Calculated properties

Within DFT-PBE, neutral V_{Ni} (site 2 of 2) in MnNi₆O₈ (R3̄m) (simulation box of 30 atoms) is found to have a largest atomic spin magnetic moment of 2.490 μB.